We ran RPBE on C at the Σ5 (310)[001] symmetric tilt grain boundary in fcc Ir (one solute atom per 0.94 nm²) (remark: the same calculation in r2SCAN missed its lab check) and found that its energy change on moving the solute from an interstitial site in bulk Ir to the most stable segregation site is -1.70 eV.